When W4VRu (space group P4/mmm) is calculated with HSE06, the density of electronic states g(E) within roughly 0.2 eV on either side of the Fermi level is 0.571 states/eV per atom. We ran HSE06 on La₂NiGa (space group #160) (remark: doubtful: it relaxed to a cell whose proportions differ from the given one's by over 8%) and found that its atomic volume is 27.8 Å³/atom.